First-principles data

When Sc4Ir7Ge6 (Im-3m) is calculated with r2SCAN, the square root of the per-axis mean-square displacement (MSD) of Sc at 0 K is 0.049 Å, the square root of the per-axis mean-square displacement (MSD) of Ir at 0 K is 0.028 Å and the square root of the per-axis mean-square displacement (MSD) of Ge at 0 K is 0.036 Å. When Zn2InPN4 (Pmn2_1) is calculated with r2SCAN, the electron-phonon contribution to the band gap temperature coefficient at 300 K (fixed lattice) is -0.34 meV/K, the constant-volume zero-point band-gap renormalisation is -223 meV and the constant-volume vibrational band-gap renormalisation at 300 K is -280 meV. We ran r2SCAN on KAgNpS3 (Cmcm) (at 300 K) and found that its median phonon mean free path for heat conduction is 21 nm, its median vg (heat carriers) is 2.0 km s⁻¹ and its median τph (heat carriers) is 11 ps. When Gd3Bi5O12 (I-43m) is calculated with r2SCAN, the mean vibrational wavenumber of the Gd sublattice is 126 cm⁻¹, the mean vibrational wavenumber of the Bi sublattice is 118 cm⁻¹ and the mean vibrational wavenumber of the O sublattice is 382 cm⁻¹.